{"formula": "Mo4S3Se3Te2", "sg": "P3m1, trigonal", "xc": "r2SCAN+rVV10", "density [g/cm³]": 6.535, "mean distance to the nearest neighbour [Å]": 2.512, "lattice constant a [Å]": 3.309, "lattice constant c [Å]": 26.05, "mean distance from the Mo site to its first shell of neighbours [Å]": 2.517}